Within r2SCAN+U, PbMnGeO5 [Pbam] is found to have a maximum local magnetic moment of 2.57 μ_B, a magnetic polarization J of 0.00 T and an energy of the lowest non-ferromagnetic order relative to the ferromagnetic state of -20 meV per magnetic atom.
A (1 1 2) slab of MgGa2SiN4 [I-42m, tetragonal] was studied in r2SCAN (remark: may be polar), where its surface energy γ equals 2.77 J m⁻².